crystal & symmetry & system & theory & remark & result \\
\hline
NF$_{3}$ adsorption on Ge(100)-2×1 with a single H on each atom of every dimer & - & coverage 0.78 per nm², reacted: split into NF2 (on Ge) and F (on Ge), 1 F-N bond opened & rev-vdW-DF2//r2SCAN+rVV10 & not checked against measurements; other products may be lower & reaction energy for chemisorption from the gas, with reaction at the surface (negative = exothermic) -2.01 eV \\
dissociation of adsorbed cyclo[CH$_{2}$CHCHCHCHCH] into adsorbed C$_{6}$H$_{6}$ and H on the Ru(10-11) surface & - & - & rev-vdW-DF2 & this method missed its lab check; the saddle is mainly another motion than the bond's breaking & forward activation barrier from the adsorbed reactant 0.26 eV \\
a 4-atom Ta cluster on a free monolayer of MoS2, with one top S in 16 missing & - & lowest heaped or upright form & r2SCAN+rVV10 & - & minimum intra-cluster Ta-Ta bond length 2.56 Å; distance to the nearest surface S atom 2.46 Å; overall charge state of the cluster from Bader charge analysis 1.81 e; Hirshfeld-partitioned net spin moment on the supported cluster 0.1 μ_B; cluster adhesion energy referenced to the unrelaxed gas-phase cluster in its supported shape (positive means bound) 7.45 eV \\
amorphous In-Ga-Zn oxide (In:Ga:Zn = 2:2:1) & - & O atom (bonded to 1 In and 2 Ga; 2.05 Å from the defect) at interstitial H (charge +1; as a hydroxyl; nearest metals Ga at 2.4 Å, Zn at 2.5 Å, Ga at 2.5 Å, Ga at 2.8 Å and In at 2.9 Å) & DFT-r2SCAN & not checked against measurements; a learned potential made the glass; includes a lasting rearrangement of the glass; without the cell's charged background, about 0.2 eV higher per unit of positive charge; with the core hole its sign may differ & O 1s XPS binding energy shift (initial-state approximation) referenced to the mean of all O sites in the defect-free film 0.08 eV; defect-induced initial-state shift in the O 1s binding energy of the same atom 0.09 eV \\
Al substituting for Sc at the Σ3 (112)[1-10] symmetric tilt grain boundary in L12 Al3Sc & - & 0.61 solute atoms per nm² & DFT-r2SCAN & not checked against measurements & segregation energy at the most favourable site relative to the corresponding bulk Al$_{3}$Sc site, negative if bound -1.72 eV \\
Ni & Fm-3m & interstitial H, ferromagnetic, under 1 bar of H2, if no compound forms & r2SCAN on rescaled RPBE geometries & this functional tends to overestimate metals' moments & common logarithm of the equilibrium H-to-host atom ratio in solid solution at 100 °C -5.9; common logarithm of the equilibrium H-to-host atom ratio in solid solution at 400 °C -4.7; common logarithm of the equilibrium H-to-host atom ratio in solid solution at 800 °C -4.1 \\
anatase TiO2 with 1 Sc for Ti and 1 Ta for Ti in 16 formula units & - & lowest arrangement found, stress-free, space group Pmm2 & HSE06 on r2SCAN+rVV10 geometries & not checked against measurements & computed E$_{gap}$ 3.71 eV \\
Σ79 (11 1 6)[11-2] symmetric tilt grain boundary in bcc Mo & - & - & DFT-r2SCAN & - & r$_{void}$,max (void center to nearest nucleus) 2.24 Å \\